Calculated properties

* MgZnO2 (Pmc21) with Ga on 12.5% of the Mg sites (2.6×10²¹ cm⁻³), ordered alloy, periodic array of neutral dopants, at the undoped r2SCAN lattice, no spin-orbit coupling: TASK on r2SCAN geometries (remark: not checked against measurements) number of conduction electrons per impurity atom 1
* additional O atom in a-Mo₃₆Si₁₈N₄₆, in one cell, at the highest saddle of the easiest endless path, with nearby atoms Mo 1.91, Mo 1.98, Mo 2.03, Mo 2.04 Å away, without zero-point energy: RPBE on rescaled r2SCAN geometries (remark: not checked against measurements; the glass itself settled at a saddle, which makes this unsure; a most stable site has a host atom moved to another place, and a lower one may have been missed; for H in metallic glasses such barriers are mostly above the measured ones; a learned potential made the glass) E_a,diff 3.18 eV
* glassy La₂Si₂O₇, reaction Si-O + HF → Si-F + H-O of one molecule with one Si-O bond, one typical site, d(Si–O) = 1.61 Å, ∠Si–O–X = 94°, 96° and 145° to this bond, attacked Si coordination 4 O, leaving O coordination 1 Si + 3 La: transition-state theory on r2SCAN+rVV10 (remark: not checked against measurements; a learned potential made the glass; other bonds change too; the search is unsure in glasses with a metal; rough, as the saddle's unstable mode wasn't resolved; the attacked bond doesn't fully break; no tunnelling or back reaction) log₁₀ of the pseudo-first-order rate constant per bond in s⁻¹, in equilibrium with gas at 1 bar and 400 °C 0.5, log₁₀ of the pseudo-first-order rate constant per bond in s⁻¹, in equilibrium with gas at 1 bar and 900 °C 2.5
* AlH3(N(CH3)3) adsorbed on Al/Ir-terminated IrAl(110) precovered with 2.9 CH2CHCH2 per nm², 1.02 nm² cell: RPBE//rev-vdW-DF2 (remark: the same calculation in rev-vdW-DF2 missed its lab check on clean surfaces; a bond is so stretched that an adsorbate may be little more than its pieces; it may split as it lands) ΔΔE_ads vs. clean surface (positive = weaker binding) 1.24 eV
* polar orthorhombic (Pca21) HfO₂ with Mg on 3.12% of the cation sites and Ta on 6.25% of the cation sites, 0 GPa, one Hf₂₉Ta₂MgO₆₄ quasirandom supercell, spatially uniform +P to −P switching, tetragonal pathway: r2SCAN+rVV10 mean anion displacement relative to the cations 0.567 Å, path-averaged dynamical charge of the anion -1.96 e
* (NH₂ + H)/Si(100)-(2×1) (one pair on each dimer, every NH₂ on the same side of the row), etch step (*Si)2(*SiH)Si(NH2) + HBr(g) → (*Si)2SiBr(NH2) + *SiH2 (HBr breaking the Si-Si dimer bond), 1.18 nm² supercell: transition-state theory on r2SCAN+rVV10 (remark: this method missed its lab check on barriers; a higher saddle may lie on the way; a proton is already shared or passed in the adsorbed state) log base 10 of the per-second reaction rate constant of the adsorbed species at 25 °C -7.4, log base 10 of the per-second reaction rate constant of the adsorbed species at 250 °C 1.7, log base 10 of the per-second reaction rate constant of the adsorbed species at 600 °C 6.7
* amorphous ternary oxide containing indium and gallium in a mole ratio of 1 to 5, O atom (neighbours Ga at 1.81 Å (which has 4 O), In at 2.18 Å (6 O), In at 2.32 Å (5 O); 3.13 Å from the defect) at an O vacancy holding one H (charge -1; as H on metal; the missing O was bonded to 1 In and 2 Ga; nearest metals Ga at 1.7 Å, In at 1.9 Å, Ga at 2.1 Å, Ga at 3.1 Å and Ga at 3.6 Å): HSE06 on r2SCAN geometries (remark: such values missed their lab check; a learned potential made the glass; metals trap two of the electrons, and in HSE06 such forms are almost never as stable as charge +1) C_Q(¹⁷O) -3.93 MHz, quadrupole asymmetry parameter η 0.65
* single tungsten atom on the (110) face of iridium: r2SCAN+rVV10 (remark: this method missed its lab check on metal adatoms; the program warned about an electronic state; the slab's magnetism may be an artefact) adsorption energy relative to the free atom (negative = bound) -7.832 eV
* interstitial Li in amorphous NbN, largest interstitial voids as initial sites, relaxed, arithmetic mean over sites: PBEsol on r2SCAN geometries (remark: the same calculation in r2SCAN missed its lab check; a learned potential made the glass; some hops don't start from their lowest state; single hops understate the barrier to diffusion) minimum single-hop barrier 1.37 eV, E_sol(TS) of the lowest-barrier hop, ref. bulk Li 0.62 eV
* the reaction Ru(cymene)(tmm)* → Ru(cymene)* + tmm* on Ru(0001) precovered with 5.0 O per nm², 1.59 nm² cell, cymene: p-cymene, tmm: trimethylenemethane: harmonic transition-state theory on RPBE//rev-vdW-DF2 (remark: the path may rise further; only an estimate, as no saddle converged; may be too fast, as any rise to the separated fragments isn't counted; the reactant is unbound in this method, so this means little) log10 of the forward rate constant in s⁻¹ at 200 °C 7.3, log10 of the forward rate constant in s⁻¹ at 300 °C 8.4, log10 of the forward rate constant in s⁻¹ at 400 °C 9.1
* monoclinic ZrO₂ (P2₁/c, No. 14), Fe dopant on a Zr site, total magnetic moment 5 μB for q = -1 and 4 μB for q = -2: r2SCAN meta-GGA (remark: the host also self-traps holes; such barriers missed their lab check, and real ones can be far lower) classical hole capture barrier at charge -2 from the configuration coordinate diagram 1.74 eV, Marcus barrier height for hole trapping at the defect with charge -2 1.65 eV
* interstitially incorporated O close to where the SiO₂ film meets the 4H-SiC(1-100) substrate, interface 2, site 0.0 Å inside 4H-SiC, bonding (1C, 1Si) at +1 and 2Si at -2: HSE06 hybrid DFT (remark: one site in one model) net spin magnetic moment in charge state 0 0.00 μB, length of the shortest bond formed by the O atom, with C, charge state 0 1.443 Å, IAO charge of the O atom, charge state 0 -0.65 e
* oxidation of the Si-Si bond in the SiF₃-Si(GeH₃)₃ cluster (a model for SiGe) by the HO₂⁻ anion in aqueous medium, alternative path (not the lowest found) via multi-step oxidation, 3 extra explicit waters, 1 M etchant: ωB97M-V/C-PCM//B3LYP-D4 (remark: this method missed its lab check; rough, as a constrained structure stands in for a saddle) maximum Gibbs energy rise from the reactants or any minimum to a later transition state at 25 °C 59.8 kJ/mol
* interstitial Rh in amorphous TiO₂, defect charge +3, ensemble average over cells: DD-PBE0 on r2SCAN geometries (remark: not checked against measurements; a learned potential made the glass) energy barrier to migrate 10 Å from the most stable site 3.30 eV
* interfacial Sn in the Ir(111)/N-TiN(111) coincidence interface (N-terminated TiN), one solute atom per 1.02 nm², with TiN strained 0.8% and 0.8% to fit a 16:13 surface-cell match at 13.9° rotation: RPBE (remark: the same calculation in r2SCAN missed its lab check; an idealized interface, with no sites tried inside the TiN) Rice-Wang change in work of separation per solute atom, solute on the Ir fracture surface (negative if embrittling) -1.28 eV
* c-In₂O₃, pair made of interstitial F and a Zr dopant on an In site, charge +1, spin 1/2, on the In site with 6 O at a mean 2.19 Å, about C1 symmetry, nucleus: In with 6 O at 2.09 to 2.23 Å, 2.13 Å from the atom with the most spin: r2SCAN on HSE06 geometries (remark: a lower, rearranged state exists) NQCC of ¹¹⁵In 130 MHz, ∫(ρ↑ − ρ↓) dV over the atom's Voronoi cell -0.005 electrons